Task: estimate the DFT (r2SCAN) result for interstitial F in HfN [Fm-3m] (most stable site, F next to 4 Hf and 4 N).
Answer: shortest F-Hf distance 2.07 Å, shortest F-N distance 2.20 Å and distance of F from the nearest ideal N site 1.95 Å